Calculated properties

Formula; Symmetry; System; Functional; Remark; Result
reaction Rh(acac)(CO)2* → Rh(CH3C(O)CHC(CH2)O)(CO)2* + H* on Rh(111) precovered with 5.1 H per nm²; -; 1.57 nm² cell, acac: acetylacetonate; harmonic transition-state theory on r2SCAN+rVV10//rev-vdW-DF2; "the same calculation in rev-vdW-DF2 missed its lab check on clean surfaces' barriers; the slab's lower magnetic state isn't used; may be too fast, as any rise to the separated fragments isn't counted"; "log10 k_fwd (s⁻¹) at 200 °C 10.6; log10 k_fwd (s⁻¹) at 300 °C 10.9; log10 k_fwd (s⁻¹) at 400 °C 11.1; base-10 logarithm of the reaction probability per incident gas molecule at 300 °C, if not blocked by the layer 0.0"
3C-gallium(III) phosphide; -; magnesium atom occupying a gallium lattice site, with the pure elements as reservoirs; rev-vdW-DF2 with HSE06 band edges; not checked against measurements; "midgap formation energy 0.00 eV; favoured charge state with the Fermi energy at the middle of the band gap -1 e"
extra O atom at an interstitial site near the amorphous HfO2/amorphous In3GaZn2O8 interface; -; 1.8 Å into the amorphous In3GaZn2O8 from interface 1, bonded to 1 Hf + 1 O at charge +2, bonded to 1 Hf + 2 Zn at charge -2; r2SCAN meta-GGA; "one site in one model; shallow levels aren't counted; its depth differs with its charge"; "stable charge state at the VBM of amorphous In3GaZn2O8 0.00 e; most stable charge state when EF lies at the CBM of a-In3GaZn2O8 -2 e"
Cu substituting for Al at the Σ3 (112)[1-10] symmetric tilt grain boundary in CsCl-type RhAl; -; most stable site, one solute atom per 0.87 nm²; r2SCAN meta-GGA; -; "nearest Al neighbor distance of the Cu solute 2.45 Å; nearest Rh neighbor distance of the Cu solute 2.60 Å; Bader charge of solute Cu -0.08 e; atomic volume of the Cu solute (Voronoi) 13.8 Å3"
TiI4 adsorbed on the clean Cu(111) surface; -; coverage 1.14 per nm², intact; r2SCAN+rVV10; -; "slab deformation energy 0.21 eV; molecular deformation energy on adsorption 3.14 eV; ΔE_int of the deformed adsorbate and slab -6.40 eV; nonlocal dispersion contribution to the adsorption energy -1.06 eV; ΔZPE of adsorption -0.01 eV; highest harmonic wavenumber of the adsorbate 276 cm-1"
amorphous SiO2 film surface with an areal OH density of 4.1/nm²; -; "(cyclopentadienyl)trimethoxohafnium adsorbed on a full inhibitor layer of acetic acid (bound by AcOH + OH* → C2H3O2* + H2O; 3.4 per nm²), 1.45 nm² cell"; rev-vdW-DF2//r2SCAN+rVV10; "not checked against measurements; one patch of a glass that a learned potential made; the slab has a lower form"; molecular E_ads, negative for exothermic adsorption -0.65 eV
one added water molecule (whole or as two hydroxyls) in amorphous In-Zn oxide (In:Zn = 1:5); -; Fermi level at the conduction band minimum, against water vapour; HISS; "a learned potential made the glass; not checked against measurements, and a related check on crystals missed; without dispersion"; "standard deviation over sites beside voids of the formation energy (charge 0, as two hydroxyls) 0.66 eV; standard deviation over sites beside voids of the formation energy (charge 0, as a whole molecule) 0.70 eV"
hydroxylated monoclinic HfO2(001), with 7.6 bridging OH per nm²; -; "band of the rock of CH3 bonded to Si (the highest in wavenumber of 3 such; 3 modes per cell) at the reacting site after the step O-H* + SiMe3(NMe2) → O-SiMe3* + HNMe2, 1.1 nm² cell"; GGA-PBEsol; "not checked against measurements; the product may have lower forms; rough, from few k-points"; in-plane IR intensity per cell (x + y) 330 km/mol
clean Si(100)-p(2×2) with buckled dimers; -; "surface Si atom (bonded to 3 Si, and to O of the adsorbate; 0.7 Å below the adsorbate-free surface's top heavy atom) beside intact adsorbed SOCl2, coverage 0.85 per nm²"; r2SCAN+rVV10; "at best metastable, as a reacted form is lower; a bond of the surface opens"; "length of the shortest silicon–silicon bond 2.29 Å; longest Si–Si bond length 2.42 Å; Si–O(ads) bond length 1.75 Å"
gaseous PtH⁺; -; singlet, cation of: platinum monohydride; ωB97M-V//ωB97X-D3(BJ); "spin-contaminated; the ion may have a lower form"; electronic energy of the triplet state with respect to the singlet state 0.29 eV
CuAu-I ordered In0.5Ga0.5As; No. 115; diffusion of interstitial nickel, an ordered alloy, path: the lowest for long-range travel, charge 0; HSE06 hybrid DFT; "a rival form or path lies close; not checked against measurements"; "ΔVm (> 0 if the migration barrier rises under compression) -1.1 Å3; dE_m/dε for in-plane biaxial strain, (001) plane (ε > 0 in tension) 13 meV/%; lower limit over orientations of the change in hopping barrier per unit tensile strain, uniaxially stressed along [100] of the tetragonal cell 2 meV/%; highest slope of migration energy versus tensile strain among orientations, uniaxial stress along [100] (tetragonal axes) 11 meV/%"
molybdenum (Mo); No. 229; pair of Ti atoms, each substituting for Mo,, 108-site supercell, 5.24 Å apart, on lattice sites 5.23 Å apart, sharing no host neighbours; PBEsol on rescaled r2SCAN geometries; the same calculation in r2SCAN missed its lab check on indium's pairs in Cu and Ag; binding energy Eb (positive values indicate an attractive interaction) -0.021 eV
molecular O2 at an interstitial site in a-InGaZnO4 generated with a cooling rate of 3 K/ps; -; at a site beside a void where it rests at charge 0 as a triplet O2 molecule, with O bonded to no metal, and O bonded to no metal, Fermi level at the conduction band minimum, against O2 gas; HSE06 hybrid DFT; "a learned potential made the glass; not checked against measurements, and a related check on crystals missed; without dispersion; one site in one model; includes a lasting rearrangement of the glass"; "formation energy in charge state -1 0.76 eV; formation energy in charge state -2 0.63 eV"
HfO2 in the polar orthorhombic Pca2_1 structure doped with Sn at 3.12% of cation sites and containing uncompensated O vacancies at 1.56% of O sites; -; stress-free, one quasi-random Hf31SnO63 cell, lowest unconstrained path found for polarization reversal in 32 formula units; GGA-PBEsol; "not checked against measurements; the path passes a structure below both polar states; the saddle is unconfirmed; a path that begins at a vacancy wasn't tried"; polarization reversal barrier 57.3 meV per formula unit
gas-phase reaction Pt(acnac)2 → Pt(acnac) + acnac; -; acnac: 4-methylamino-3-penten-2-onato; a collision-limit estimate on PBE0-D3(BJ); not checked against measurements; "log10 k∞ (s⁻¹), upper bound, 200 °C -28.8; log10 k∞ (s⁻¹), upper bound, 300 °C -19.9; log10 k∞ (s⁻¹), upper bound, 400 °C -13.6"
H2O adsorbed on the clean Ru(0001) surface; -; coverage 0.99 per nm², intact; rev-vdW-DF2; -; minimum O-Ru distance between adsorbate O and surface Ru 2.28 Å
surface reaction SiH2Cl2* → SiHCl2* + H* on the silicon-terminated (111) face of C54-phase TiSi2 at an initial N(CH3)2 coverage of 3.7 per nm²; -; 1.36 nm² cell; r2SCAN+rVV10//rev-vdW-DF2; "the same calculation in rev-vdW-DF2 missed its lab check on clean surfaces' barriers; the layer rearranges into a higher form than its reference, and a lower one may exist"; "reverse barrier referenced to the products adsorbed separately 0.92 eV; transition-state energy relative to the gas-phase reactant 0.08 eV"
gas-phase ion-pair formation e⁻ + GaMeEt → GaEt⁺ + CH3⁻ + e⁻; -; -; r2SCAN-D4//ωB97X-D3(BJ); not checked against measurements; thermodynamic energy threshold E_thr at 0 K 8.87 eV
a-InGaZnO (In:Ga:Zn = 3:1:2); -; "H atom (neighbours In at 1.86 Å (which has 4 O), In at 2.01 Å (5 O); nearest O at 2.75 and 2.77 Å) at an O vacancy holding two H (charge +1; as two H on metals; the missing O was bonded to 2 In, 1 Ga and 1 Zn; nearest metals In at 2.1 Å, In at 2.1 Å, Ga at 2.3 Å, Zn at 2.8 Å and Ga at 3.3 Å)"; LAK on r2SCAN geometries; "a learned potential made the glass; this form is never the stable one in HSE06"; s-orbital spin population in the atom's PAW sphere 0.001 electrons
4H-carborundum; No. 186; boron atom occupying a carbon lattice site, on the quasi-cubic site of C, net spin 1 μB at charge 0 and 0 μB at charge -1; HISS; such barriers missed their lab check, and real ones can be far lower; "classical activation energy for electron capture at charge 0, from the CC diagram 2.36 eV; hole capture barrier from Marcus theory (initial charge state -1) 0.06 eV"
an extra H atom in amorphous Ti35Al15N50; -; in one cell, at the most stable site, with nearby atoms Ti 1.86, Ti 1.89, Ti 1.89, Ti 1.94 Å away; r2SCAN meta-GGA; a learned potential made the glass; "lowest of the three normal-mode frequencies of hydrogen in a rigid host 1182 cm-1; H local vibrational mode (LVM) frequency (middle of three, fixed host) 1218 cm-1; ν_max of the three H modes (host fixed) 1462 cm-1"
the reaction CCCC* → 2 C2* on Al-terminated θ-CuAl2(001); -; -; rev-vdW-DF2; not checked against measurements; ΔEr (each adsorbed species calculated separately) 0.01 eV
Ge (Fd-3m) with In on 1.85% of the Ge sites (8.1×10²⁰ cm⁻³); -; periodic array of neutral dopants, at the undoped r2SCAN lattice, no spin-orbit coupling, conduction band edge taken at L; HSE06 on r2SCAN geometries; "this method missed its lab check; the band edge that is followed isn't the host's outermost in this method"; computed carrier-induced bandgap shift at matched hole density (undoped host, uniform neutralising background) -0.022 eV
dissociation of adsorbed SiBrI into SiI* and Br* on Si-terminated NbSi2(10-12); -; -; harmonic transition-state theory on optB88-vdW//rev-vdW-DF2; "the same calculation in rev-vdW-DF2 missed its lab check on barriers; a pose with a barely broken bond is lower"; base-10 logarithm of the per-site reverse rate constant in s⁻¹ at 300 °C and unit coverages 4.0
amorphous In-Zn oxide (In:Zn = 2:1); -; "Zn atom (neighbours O at 1.92, 2.05, 2.08, 2.10 and 2.11 Å; nearest metal Zn at 2.97 Å), defect-free, quenched sample 1"; LAK ΔSCF on r2SCAN geometries; "not checked against measurements; a learned potential made the glass"; ΔEB(Zn 2p) with respect to the pristine-film Zn average -0.55 eV
AlTi2C; No. 194; diffusion of interstitial oxygen, in the fastest direction, within the (001) plane; r2SCAN + harmonic transition-state theory; "not checked against measurements; one saddle of the network is mostly a move of host atoms, with an assumed prefactor; reaching this path from the most stable site may cost more"; "common logarithm of the diffusion constant in m² s⁻¹ at 100 °C -25.3; common logarithm of the diffusion constant in m² s⁻¹ at 400 °C -16.6; common logarithm of the diffusion constant in m² s⁻¹ at 800 °C -12.6; activation energy for diffusion from the Arrhenius slope at 400 °C 1.45 eV; log₁₀ of the diffusivity prefactor in m²/s at 400 °C -5.8"
nickel monoaluminide (NiAl); No. 221; vacancy-mediated lithium diffusion, on Al's site, paired with a vacancy of Al; RPBE on r2SCAN geometries; "not checked against measurements; an upper bound; activation energies built on it missed their lab check"; "barrier to long-range 3D migration 1.82 eV; highest saddle-point energy for solute jumps, relative to the most stable solute–vacancy pair 1.40 eV"
regular Al-O bonding site near the all-amorphous interface of Al2O3 on InGaZnO4; -; 0.8 Å into the amorphous Al2O3 from interface 2, total charge 0, reaction: Al-O + H2 → Al-H + H-O; r2SCAN+rVV10; "one path at one site in one model; not checked against measurements"; reaction energy 0.56 eV
cell of 16 MgO formula units in the NaCl structure with 8 Be substituting for Mg; -; one quasi-random cell, stress-free, space group P1, pseudocubic axes a ≤ b ≤ c; DFT-LDA; "not checked against measurements; the rock-salt cell is probably only metastable"; "lattice parameter along the a axis 4.034 Å; b 4.048 Å; c-axis length 4.224 Å; V_cell/Z 17.21 Å3; largest departure of a unit-cell angle from 90° 3.2 degrees"
CsCl-type IrAl(110) with random on-lattice roughness from 0.5 ML of self-adatoms; -; mean of 2 samples, 101 Å² surface cell; PBEsol + spin-orbit coupling + Boltzmann transport; "the same calculation in r2SCAN missed its lab check on pure metals; a wider cell would probably scatter more"; "non-specularity 1 − p of electron scattering (0 if specular) 0.419; dρ/d(1/t) per surface in the thick-film limit, averaged over transport directions 18.17 μΩ cm nm; surface-scattering contribution to the resistivity–thickness product per surface, thick-film limit, current along [001] 16.97 μΩ cm nm; surface-scattering contribution to the resistivity–thickness product per surface, thick-film limit, current along [1-10] 19.31 μΩ cm nm"
interstitial H near the interface of pseudomorphic Si on Si0.75Ge0.25(001); -; 1.3 Å into the Si from interface 1, bonded to 2 Si at charge +1, bonded to 1 Si at charge -1; HSE06 hybrid DFT; "one site in one model; a metastable level; this method missed its lab check"; "defect level (0/-1) above EV of silicon 0.63 eV; depth of the (0/-1) transition level below the Si conduction band edge 0.35 eV"
gas-phase DI channel e⁻ + InH2Br → 2e⁻ + InHBr⁺ + H; -; -; CCSD(T)//ωB97X-D3(BJ); not checked against measurements; thermodynamic energy threshold E_thr at 0 K 10.17 eV